Simulation summary

The (111) face of Ba$_{2}$MgSeO$_{6}$ in Fm-3m (half a plane of Mg termination above Ba, from the bulk band edges) was studied in HSE, where its ionization potential equals 4.7 eV. Within r2SCAN+rVV10 with HSE06 band edges, Pr on Ba's site in Ba5Se4S in Immm (site 2a at 0 0 0, in the growth that favours it most) is found to have a formation energy with the Fermi level at midgap of -0.75 eV. The (001) face of YPdZn in Pnma (Y termination above Pd) was studied in r²SCAN, where its directionally averaged tensile surface stress equals 0.8 N/m. Within r2SCAN+rVV10, the (110) surface of ZnMn2Te4 in Fd-3m (ending in half a plane of Te over Mn and, on the other side, ending in half a plane of Te over ZnMnTe2) is found to have a surface energy γ̄ (mean of top and bottom surfaces) of 0.63 J/m2 and a mean tensile surface stress averaged over in-plane directions of 0.0 N/m. Within r2SCAN+rVV10 with HSE06 band edges, Se vacancy in W2MoTe2Se4 in P-6m2 (site 2h at 1/3 2/3 0.25) is found to have a N$_{unpaired}$ (q = 0) of 0.00, a N$_{unpaired}$ (q = -1) of 1 and a N$_{unpaired}$ (q = -2) of 0.00. A N self-interstitial in YSc$_{5}$N$_{6}$ in C2/m (in the growth that favours it most) was studied in r2SCAN with HSE06 band edges (remark: further charges may be stable), where its formation energy with the Fermi level at midgap equals 4.11 eV. Interstitial H in Y6MoO12 in R-3 (in the growth that favours it most) was studied in r2SCAN with HSE06 band edges (remark: further charges may be stable), where its formation energy with the Fermi level at midgap equals -0.18 eV. B on Si's site next to O on N's site in Si2N2O in Cmc21 was studied in r²SCAN, where its lowest obtained energy ΔE$_{min}$ at 3.21 Å defect spacing and charge 0, measured from the closest-pair configuration equals 1.24 eV, its lowest obtained energy ΔE$_{min}$ at 3.23 Å defect spacing and charge 0, measured from the closest-pair configuration equals 1.23 eV, its lowest obtained energy ΔE$_{min}$ at 3.47 Å defect spacing and charge 0, measured from the closest-pair configuration equals 1.26 eV, its lowest obtained energy ΔE$_{min}$ at 3.89 Å defect spacing and charge 0, measured from the closest-pair configuration equals 1.39 eV and its lowest obtained energy ΔE$_{min}$ at 3.9 Å defect spacing and charge 0, measured from the closest-pair configuration equals 1.34 eV. Within r²SCAN, W$_{3}$O$_{7}$(PO$_{4}$) in P2$_{1}$2$_{1}$2$_{1}$ is found to have a computed bandgap of 0.0 eV. Within r²SCAN, an interstitial Cu atom in low quartz (SiO$_{2}$) is found to have a metastable (1+/0) thermodynamic transition level above the valence band edge of 5.47 eV. Within HSE, a Sc self-interstitial in hexagonal delafossite CuScO$_{2}$ (remark: further charges may be stable) is found to have a (1-/3-) thermodynamic transition level above the valence band edge of 2.97 eV and a (1-/3-) thermodynamic transition level below the conduction band edge of 0.70 eV. Within r²SCAN, the (001) surface of scheelite-type KTcO4 in I41/a (ending in 2 O over KTc) is found to have a surface energy σ of 0.2 J/m2. Within r2SCAN with HSE06 band edges, V on Sc's site in Sr2ScTaO6 in P21/c is found to have a (2+/1+) thermodynamic transition level above the valence band edge of 2.31 eV, a (2+/1+) thermodynamic transition level below the conduction band edge of 2.78 eV, a (1+/0) thermodynamic transition level above the valence band edge of 2.90 eV, a (1+/0) thermodynamic transition level below the conduction band edge of 2.19 eV, a (0/1-) thermodynamic transition level above the valence band edge of 3.81 eV and a (0/1-) thermodynamic transition level below the conduction band edge of 1.28 eV. Within r2SCAN+rVV10 with HSE06 band edges, Li on Mg's site in K2Mg2AsP in P4mm (in the growth that favours it most) (remark: further charges may be stable) is found to have a formation energy at the VBM for charge state +1 of 1.74 eV, a formation energy at the VBM for charge state 0 of 0.83 eV and a formation energy at the VBM for charge state -1 of 1.08 eV. Within r²SCAN, Ce3S4 in I-43d is found to have a ΔE$_{f}$ of -2.4 eV/atom. In experiments on it, the formation enthalpy is -1653.5 kJ/mol (298 K). A neutral Ag vacancy in Ag$_{2}$W$_{2}$O$_{7}$ in P-1 (site 2i at 0.22 0.83 0.54, Ag-rich) was studied in r²SCAN, where its formation enthalpy equals 1.2 eV. The N–vacancy complex (N$_\text{Si}$–V$_\text{Si}$) in diamond cubic Si in Fd-3m was studied in r²SCAN, where its binding energy of the complex (N$_\text{Si}^{1+}$ + V$_\text{Si}^{0}$ → (N$_\text{Si}$-V$_\text{Si}$)$^{1+}$, positive if bound) equals 2.19 eV, its binding energy of the complex (N$_\text{Si}^{0}$ + V$_\text{Si}^{0}$ → (N$_\text{Si}$-V$_\text{Si}$)$^{0}$, positive if bound) equals 2.30 eV and its binding energy of the complex (N$_\text{Si}^{0}$ + V$_\text{Si}^{1-}$ → (N$_\text{Si}$-V$_\text{Si}$)$^{1-}$, positive if bound) equals 2.22 eV. ZnGa2O4 in Imma was studied in r2SCAN with HSE06 band edges, where its p-type Fermi-level pinning energy relative to the valence band maximum equals 2.00 eV and its n-type pinning energy below the conduction band minimum equals -0.02 eV. Within r²SCAN, the (101) face of Co$_{2}$ZnGa in I4/mmm (half a plane of Co termination above Zn) is found to have a workfunction of 4.6 eV. The (110) face of Gd$_{3}$ScO in Pm-3m (half a plane of GdScO termination above 2 Gd) was studied in r²SCAN, where its surface energy σ equals 1.1 J/m2. The (0001) face of SrPd$_{3}$Al$_{2}$ in P6/mmm (SrAl$_{2}$ termination above 3 Pd and, on the other side, 3 Pd termination above SrAl$_{2}$) was studied in r²SCAN, where its surface energy γ̄ (mean of top and bottom surfaces) equals 1.49 J/m2 and its mean tensile surface stress averaged over in-plane directions equals 0.6 N/m. The (110) face of Sc$_{3}$WO$_{7}$ in C222$_{1}$ (half a plane of O termination above 2 O and O, from the bulk band edges) was studied in r2SCAN+U, where its ionization potential equals 6.0 eV. The (10-10) face of NbAu$_{2}$ in P6/mmm (Au termination above Nb) was studied in r²SCAN, where its directionally averaged tensile surface stress equals 3.8 N/m. A Zr self-interstitial in SrZr(PO$_{4}$)$_{2}$ in P-1 was studied in r2SCAN with HSE06 band edges, where its 0–0 transition energy for hole capture starting from charge state +3 equals 3.07 eV, its lattice relaxation energy for hole capture by the +3 charge state equals 1.27 eV, its mean phonon energy E$_{ph}$ for capture of a hole by the +3 charge state equals 69 meV, its lower limit of the Huang-Rhys parameter for hole capture at q = +3 equals 18.3, its classical barrier ΔE$_{b}$ for non-radiative hole capture in the +3 charge state equals 0.64 eV and its vertical emission energy for radiative hole capture by the +3 state equals 1.80 eV. Within DD-RSH-CAM, O vacancy in Ga3AlO6 in R-3 (site 18f at 0.01 0.7 0.12) (remark: further charges may be stable) is found to have a (2+/0) thermodynamic transition level above the valence band edge of 4.45 eV and a (2+/0) thermodynamic transition level below the conduction band edge of 2.31 eV. Substitutional La on the Zr site in zircon (ZrSiO$_{4}$) was studied in HSE (remark: shallow levels aren't counted), where its maximum stable defect charge q equals 1 e and its lowest stable charge state q$_{min}$ equals -1 e. Within r2SCAN+rVV10, the (110) surface of Bi3GeS6 in Cmc21 (ending in S over Bi) is found to have a perpendicular relaxation of the outermost sulfur atoms away from the slab's central plane of -0.11 Å. Within r²SCAN, the (100) surface of Ca4AsNSe in I4mm (ending in Ca4AsNSe over Ca4AsNSe, from the bulk band edges) is found to have an ionization potential of 3.5 eV. Within r2SCAN+U, a random alloy of Ni0.75Cu0.25Nb2O6 in Pbcn is found to have a mean magnitude of m$_{s}$(Cu) inside atomic spheres of 0.71 Bohr magnetons and a mean magnitude of m$_{s}$(Ni) inside atomic spheres of 1.70 Bohr magnetons. Within r2SCAN+rVV10 with HSE06 band edges, an O vacancy in CaBr$_{2}$·6H$_{2}$O in P321 (site 3f at 0.8 0 0.5, in the growth that favours it most) (remark: further charges may be stable) is found to have a formation energy at the VBM for charge state 0 of 1.76 eV. The (101) face of BaCaSi in Pnma (Ba termination above Si, Ba and Ca, from the bulk band edges) was studied in HSE, where its ionization potential equals 2.6 eV. Within HSE, Ga interstitial migration in ordered zinc-blende SiGe in F-43m (singly positive) is found to have a migration energy (E$_{m}$) for three-dimensional transport of 1.47 eV.